Formula; Space group; Case; Functional; Remark; Substitution energy [eV]
Al₅W; No. 182; Pt substituting for Al (PtAl) (site 3 of 3), substitution level 1/30; PBEsol; -; -1.2
CdBeGe₂P₄; No. 82; Ag substituting for Cd (AgCd), substitution level 1/5; r2SCAN+D3(BJ)-ATM+SOC; -; 1.3
Mg2Ti4CN; P-3m1; P substituting for C, 1 in 4; PBEsol; -; 0.6
InRu₃Zr₂; No. 123; Ni substituting for Ru (NiRu) (next to 6 Ru and 8 Zr), substitution level 1/12; PBEsol; -; 0.4
In₃Sr₅; No. 69; Cd substituting for In (CdIn) (site 1 of 3), substitution level 1/12; N12; doubtful: it includes the strain energy of another functional's geometry; 0.3
RbSO₄F; No. 2; P substituting for O (PO) (site 4 of 4), substitution level 1/16; r2SCAN+rVV10; doubtful: it includes the strain energy of another functional's geometry; -0.2
Sr₂Ca₂SbBiO; No. 107; As substituting for Bi (AsBi), substitution level 1/5; LDA; doubtful: it includes the strain energy of another functional's geometry; -0.5
Ga₂AgSe₄; No. 82; Cd substituting for Ga (CdGa) (site 2 of 2), substitution level 1/10; HSE06; doubtful: it relaxed to a cell whose proportions differ from the given one's by over 8%; 1.3
Ba2F5; Ibam; Se substituting for F (site 2 of 3), 1 in 20; vdW-DF; doubtful: it includes the strain energy of another functional's geometry; -0.7
Al₅Ni₄Ru; No. 123; Ga substituting for Al (GaAl) (site 3 of 3), substitution level 1/20; PBEsol; -; 0.5
InPd₃Hf₂; No. 164; Al substituting for In (AlIn), substitution level 1/6; PBEsol; -; -0.6
RuZr₅; No. 12; Hf substituting for Zr (HfZr) (13-fold site), substitution level 1/30; r2SCAN; -; 0.0